Computed values

Task: estimate the PBEsol result for Si-alloyed polar Pca2₁ ZrO$_2$ with Si on 6.25% of cation sites (-1% biaxial strain relative to the polar phase's (001) plane, lowest-energy orientation for this phase, one Zr$_{30}$Si$_2$O$_{64}$ SQS cell) (remark: not checked against measurements).
Answer: energy relative to the polar o-phase (Pca2_1) film 0.0 meV per formula unit

Q: What does harmonic transition-state theory on optB88-vdW//rev-vdW-DF2 give for CH$_2$COH(ads) → CH$_2$CO(ads) + H(ads) on the Ir(111) surface (remark: the same calculation in rev-vdW-DF2 missed its lab check on barriers)?
A: The log₁₀ of the forward rate constant k$_f$ (s⁻¹) at 200 °C is 8.1, the log₁₀ of the forward rate constant k$_f$ (s⁻¹) at 300 °C is 8.9, the log₁₀ of the forward rate constant k$_f$ (s⁻¹) at 400 °C is 9.5 and the log10(k$_{rev}$/s⁻¹) at 300 °C, per site at unit coverages is 7.9.

Q: What does r2SCAN on r2SCAN+rVV10 geometries give for an F atom (bonded to Si of the surface; one of 2 alike) of reacted SF6 (split into F4S (with no bond to the surface) and 2 × F (on Si)) on Si(100)-(2×1), with one H on each dimer atom (coverage 0.85 per nm²) (remark: other products may be lower)?
A: The Q$_{Bader}$ of F (ground state) is -0.86 e, the atoms-in-molecules (AIM) charge on F with the core vacancy present and its charge counted is -0.06 e, the change in adsorbate Bader electron population from the ground state to the core-hole state (overestimates electron transfer) is 0.17 and the initial-state F 1s CLS range over like atoms (max − min) is 0.06 eV.

Task: estimate the DD-PBE0 on HSE06 geometries result for a W-for-Hf substitution in monoclinic hafnium dioxide (charge 0, spin 1, about C1 symmetry, nucleus: O with 1 W at 2.02 Å and 2 Hf at 2.06 to 2.15 Å, 2.02 Å from the atom with the most spin).
Answer: a$_{iso}$(¹⁷O) -0.51 MHz, anisotropic ¹⁷O hyperfine coupling constant b (A∥ = a + 2b) -2.27 MHz, quadrupolar coupling constant χ of oxygen-17 -2.31 MHz and integrated spin magnetization in the atom's Voronoi volume 0.058 electrons

Task: estimate the harmonic transition-state theory on RPBE//rev-vdW-DF2 result for the elementary step CH$_4$* → CH$_3$* + H* on the Si-terminated (210) surface of TiSi (cell with b < c < a).
Answer: log10(k$_{rev}$/s⁻¹) at 300 °C, per site at unit coverages 9.3 and common logarithm of the reaction probability per molecule striking the surface from the gas at 300 °C -13.6

Task: estimate the DD-RSH-CAM result for a Cl-for-S substitution in ordered GeSe$_{0.75}$S$_{0.25}$ (P-1) (ordered phase of the alloy).
Answer: nearest-neighbour Cl–Ge distance, charge state +1 2.51 Å and displacement of Cl from the lattice site in charge state +1 0.16 Å

Task: estimate the ωB97M-V//r2SCAN+rVV10 result for the reaction O-[C4H12NSi]* + MoCp2H2 → O-MoH(C5H5)2* + [C4H12NSi]H (MoCp2H2 = bis(cyclopentadienyl)dihydridomolybdenum) at a full inhibitor layer of bis(dimethylamino)dimethylsilane (bound by SiMe2(NMe2)2 + H* → SiC4H12N* + C2H7N; 2.1 per nm²) on amorphous SiO$_2$ with 4.1 OH/nm² (1.45 nm² of surface per supercell) (remark: not checked against measurements; from a constrained structure, not a true saddle; one patch of a glass that a learned potential made; the slab has a lower form).
Answer: transition-state energy relative to the separated reactants 3.08 eV and activation barrier from the adsorbed state 3.98 eV

Q: What does r2SCAN give for S-substituted SnO$_2$ (P42/mnm, O-site dopant fraction x = 3.12%, N_S = 1.7×10²¹ cm⁻³) (periodic array of neutral dopants, at the undoped r2SCAN lattice, site symmetry m, no spin-orbit coupling) (remark: not checked against measurements; another form is close in energy, and other methods may prefer it)?
A: The impurity potential seen by electrons 1.90 eV from E$_C$ at a crystal momentum transfer of 0.82 Å⁻¹ (rms matrix element × V$_{cell}$) is 6 eV Å³.

Q: What does transition-state theory on optB88-vdW//r2SCAN+rVV10 give for tricarbonyl(2,3-dimethylbutadiene)ruthenium adsorbed on a full inhibitor layer of butylphosphonic acid (bound by BuPO3H2 → PC4H10O3* + ½ H2; 5.6 per nm²), less one molecule per cell, on clean TiN(100) surface (1.78 nm² of surface per supercell) (remark: not checked against measurements; its electronic state is in doubt; with estimated vibrations)?
A: The log10(k$_{des}$/s⁻¹) for molecular desorption at 150 °C is 10.9 and the log10(k$_{des}$/s⁻¹) for molecular desorption at 250 °C is 12.3.

Q: What does r2SCAN give for antipolar orthorhombic (Pbca) HfO2 with Zr on 75% of the cation sites, with the dopants filling adjacent cation planes in turn, normal to the polar phase's a axis (unstrained Zr$_{24}$Hf$_8$O$_{64}$ supercell) (remark: not checked against measurements)?
A: The E − E_Pca2_1 is -11.6 meV per formula unit.

Q: What does ωB97M-V//ωB97X-D3(BJ) give for the reaction Si(O)HBr(g) + e⁻ → Si(O)H(g) + Br⁻(g) (remark: not checked against measurements)?
A: The 0 K thermochemical threshold energy is 0.46 eV.

Task: estimate the r2SCAN-D4//ωB97X-D3(BJ) result for the gas-phase dissociative ionization e⁻ + FeCpH(CO)2 → FeH(CO)2⁺ + Cp + 2 e⁻ (remark: not checked against measurements; a ground state's spin is unsure; a structure keeps a stray imaginary mode).
Answer: 0 K thermochemical threshold energy 12.16 eV

Q: What does binary-encounter-Bethe (BEB) theory on Hartree-Fock orbitals with an ωB97M-V threshold give for gaseous (SiMe2OMe)2O (name: 1,3-dimethoxytetramethyldisiloxane) (remark: not checked against measurements)?
A: The total electron-impact ionization cross section Q$_{ion}$(10 eV) is 0.0123 Å², the total electron-impact ionization cross section Q$_{ion}$(12 eV) is 0.295 Å², the total electron-impact ionization cross section Q$_{ion}$(15 eV) is 1.78 Å², the total electron-impact ionization cross section Q$_{ion}$(20 eV) is 7.28 Å², the total electron-impact ionization cross section Q$_{ion}$(30 eV) is 16.1 Å² and the total electron-impact ionization cross section Q$_{ion}$(50 eV) is 23.9 Å².

Task: estimate the r2SCAN+rVV10 result for a shorted capacitor of wurtzite GaN (0001) between Au(111) electrodes (8 cation planes thick, fcc Au strained to fit the film, abrupt single-domain model) (remark: not checked against measurements).
Answer: minimum principal strain of the electrode matched to the film (tensile positive) -3.5 % and electrode ε$_1$ (higher principal value, matched to film, tensile +) -3.5 %

Task: estimate the r2SCAN+rVV10//rev-vdW-DF2 result for CH3I adsorbed on Al/Co-terminated CoAl(110) (remark: the same calculation in rev-vdW-DF2 missed its lab check on binding energies; the slab's lower magnetic state isn't used).
Answer: ΔG$_{ads}$ (harmonic approximation, 200 °C, 10 Pa) -0.10 eV, ΔG$_{ads}$ (harmonic approximation, 300 °C, 10 Pa) 0.13 eV and ΔG$_{ads}$ (harmonic approximation, 400 °C, 10 Pa) 0.35 eV

Task: estimate the RPBE//r2SCAN+rVV10 result for the reaction nPrCOOH → C4H7O2* + H* (by C-H scission; nPrCOOH = butanoic acid) on bare Mo(110) surface (1.12 nm² of surface per supercell) (remark: r2SCAN+rVV10 missed its lab check on barriers).
Answer: activation barrier from the adsorbed state 0.74 eV and transition-state energy relative to the separated reactants 0.35 eV

Q: What does r2SCAN+rVV10 give for SiMe4 adsorbed on bare Rh(111) (molecular adsorption, coverage 1.01 nm⁻²)?
A: The E$_{def}$,surf is 0.02 eV, the distortion energy of the adsorbate, E$_{dist}$,ads is 0.09 eV, the interaction energy between the distorted adsorbate and distorted surface is -0.76 eV and the nonlocal vdW term of the adsorption energy is -0.46 eV.

Q: What does r2SCAN + spin-orbit coupling + Boltzmann transport with a constant mean free path give for Y3PbC (Pm-3m) (r2SCAN structure) (remark: the same calculation in r2SCAN missed its lab check)?
A: The single-band carrier concentration at 295 K from the absolute value of the mean R$_H$ is 0.943 ×10²² cm⁻³ and the μ$_H$/λ at 295 K (mean free path λ in nm) is 3.04 cm2/V·s.

Task: estimate the transition-state theory on r2SCAN+rVV10 (no better than guessing on published processes) result for the initial uptake of tetrakis(tert-butoxo)hafnium after the inhibitor aniline (100 Pa; a full layer wherever it stays) on bare Cu(111) versus amorphous Si3N4 with 4.3 NH2 and 4.3 NH per nm² (precursor at 10 Pa) (remark: this method missed its lab check on sticking probabilities; first steps on ideal surfaces, not a film's selectivity; one patch of a glass that a learned potential made; the limits are for a further step that takes 1 s or no time; the slab has a lower form; this approach missed its lab check on selectivity; uptake on Cu(111) is rough).
Answer: lower limit of log10 r$_{uptake}$(Cu(111)) − log10 r$_{uptake}$(Si$_3$N$_4$) at 150 °C -42.9, lower limit of log10 r$_{uptake}$(Cu(111)) − log10 r$_{uptake}$(Si$_3$N$_4$) at 250 °C -35.2, lower limit of log10 r$_{uptake}$(Cu(111)) − log10 r$_{uptake}$(Si$_3$N$_4$) at 350 °C -1.1, upper bound for the uptake rate on Cu(111) relative to that on Si$_3$N$_4$, as log10, at 150 °C -31.6, upper bound for the uptake rate on Cu(111) relative to that on Si$_3$N$_4$, as log10, at 250 °C -26.1 and upper bound for the uptake rate on Cu(111) relative to that on Si$_3$N$_4$, as log10, at 350 °C 2.6

Q: What does detailed balance with unit sticking on optB88-vdW//rev-vdW-DF2 give for CH$_3$NCCH$_2$* on Si-terminated IrSi(011) (setting with b < a < c) (remark: the same calculation in rev-vdW-DF2 missed its lab check on binding energies)?
A: The log10 k$_{des}$ (s⁻¹) at 200 °C is -6.6, the log10 k$_{des}$ (s⁻¹) at 300 °C is -2.2 and the log10 k$_{des}$ (s⁻¹) at 400 °C is 0.9.

Q: What does HSE06 on r2SCAN geometries give for a Ga atom (bonded to 4 O; 3.20 Å from the defect) at interstitial H (charge +1; as a hydroxyl; nearest metals Ga at 2.3 Å, Ga at 2.3 Å, Ga at 2.8 Å, Ga at 2.8 Å and Ga at 3.2 Å) in amorphous Ga2O3 (remark: such values missed their lab check; a learned potential made the glass)?
A: The C_Q(⁷¹Ga) is 10.9 MHz.

Task: estimate the unimolecular rate theory on r2SCAN-D4//PBE0-D3(BJ) result for gaseous Al(N(CH3)2)2I (10 Pa in 100 Pa N$_2$) (remark: the same calculation in ωB97M-V missed its lab check on main-group rates).
Answer: lg(k/s⁻¹) at 100 °C, total for one-step unimolecular decomposition -8.8, lg(k/s⁻¹) at 200 °C, total for one-step unimolecular decomposition -4.1, lg(k/s⁻¹) at 300 °C, total for one-step unimolecular decomposition -1.0, lg(k/s⁻¹) at 400 °C, total for one-step unimolecular decomposition 1.2 and T(k$_{tot}$ = 0.01 s⁻¹) for one-step unimolecular decomposition 265 °C

Q: What does ωB97X-D3(BJ) give for gaseous TiH3Cl⁻ (doublet, anion of: chlorotrihydridotitanium)?
A: The Hirshfeld charge on Ti is 0.10 e, the Hirshfeld atomic charge of each H is -0.24 e, the Hirshfeld charge on Cl is -0.37 e, the Hirshfeld spin population on the Ti atom is 0.97, the Hirshfeld N$_α$ − N$_β$ for each H atom is 0.01 and the Hirshfeld spin population on the Cl atom is 0.02.

Q: What does PBE0-D3(BJ)//ωB97X-D3(BJ) give for the gas-phase ion-pair formation e⁻ + LaEtCl2 → LaEtCl⁺ + Cl⁻ + e⁻ (remark: not checked against measurements)?
A: The 0 K thermochemical threshold energy is 7.06 eV.

Q: What does r2SCAN + T-matrix and Boltzmann transport give for a vacant N lattice site in β-trisilicon tetranitride (orientation-averaged, defect conc. 1E20/cm3, N site (Wyckoff 6h), net charge +1, excl. carrier scattering of phonons) (remark: this method missed its lab check on dopants that give free carriers; the defect's scattering is probably a little low; this method makes the pure crystal's conductivity far too high; a defect's relative effect may be much too large; a lower structure may have been missed; this charge state may not be the stable one)?
A: The loss of lattice thermal conductivity (LTC) at 300 K is 57 %.

Q: What does r2SCAN+rVV10 give for a tetragonal BaTiO$_3$(001) film (space group P4mm) between two short-circuited RuO$_2$-terminated SrRuO$_3$(001) electrodes (17 cation planes thick, ending in BaO, cubic perovskite SrRuO3 strained to fit the film, abrupt single-domain model, with Pb in place of all the outermost cations at its top interface) (remark: not checked against measurements; sensitive to spin; a band edge is near the Fermi level in r2SCAN+rVV10, so carriers may spill into the film; such voltages were far off in lab checks, mostly with the wrong sign)?
A: The built-in voltage V$_{bi}$ (top minus bottom electron barrier, D = 0) is -0.07 V.

Q: What does transition-state theory on ωB97M-V//r2SCAN+rVV10 give for the reaction [C5H7O2]* + AlMe2(OiPr) → Me* + [C5H7O2]AlMe(OiPr)* (AlMe2(OiPr) = isopropoxodimethylaluminium) at a full inhibitor layer of acetylacetone (enol) (bound by Hacac + OH* → C5H7O2* + H2O; 3.6 per nm²) on amorphous Al$_2$O$_3$ with 7.2 OH/nm² (supercell area 1.11 nm², p$_{gas}$ = 10 Pa) (remark: not checked against measurements; a higher saddle may lie on the way; a product has no bond to the surface, and might desorb; an unconfirmed saddle; one patch of a glass that a learned potential made; the slab has a lower form; with estimated vibrations)?
A: The log10 of the net rate per site in s⁻¹ at 150 °C, ignoring competing reactions is -13.9, the log10 of the net rate per site in s⁻¹ at 250 °C, ignoring competing reactions is -10.3 and the log10 of the net rate per site in s⁻¹ at 350 °C, ignoring competing reactions is -9.3.

Q: What does HSE06 on r2SCAN+rVV10 geometries give for non-polar orthorhombic (Pbcn) HfO2 with Lu on 6.25% of the cation sites and compensating vacancies on 1.56% of the O sites (stress-free, one quasi-random Hf30Lu2O63 cell) (remark: not checked against measurements)?
A: The E − E_Pca2_1 is 27.1 meV per formula unit.

Task: estimate the CCSD(T)//ωB97X-D3(BJ) result for gaseous HNC (name: hydrogen isocyanide).
Answer: vertical ionization energy 12.05 eV and adiabatic ionization energy 12.02 eV

Q: What does RPBE//r2SCAN+rVV10 give for CF3C2H4SH adsorbed on bare Cu(111) (0.88 nm² cell) (remark: not checked against measurements)?
A: The molecular adsorption energy (negative if bound) is 0.20 eV.

Task: estimate the LDA result for B-substituted wurtzite AlN (2.08% cation-site substitution) (zero external stress, random alloy modelled by one Al$_{47}$BN$_{48}$ SQS, no domain walls) (remark: the same calculation in r2SCAN+rVV10 missed its lab check).
Answer: piezoelectric tensor component d$_{33}$ 5.8 pm/V, piezoelectric tensor component d$_{31}$ -2.4 pm/V, piezoelectric tensor component d$_{15}$ -3.0 pm/V and piezoelectric strain coefficient d33,f of a laterally clamped film, along c 4.37 pm/V

Task: estimate the HSE06 result for Y-substituted wurtzite GaN (8.33% cation-site substitution) (zero external stress, random alloy modelled by one Ga$_{44}$Y$_4$N$_{48}$ SQS, no domain walls) (remark: the same calculation in r2SCAN+rVV10 missed its lab check).
Answer: piezoelectric tensor component d$_{33}$ 4.7 pm/V, piezoelectric tensor component d$_{31}$ -2.2 pm/V, piezoelectric tensor component d$_{15}$ -3.4 pm/V and piezoelectric strain coefficient d33,f of a laterally clamped film, along c 3.33 pm/V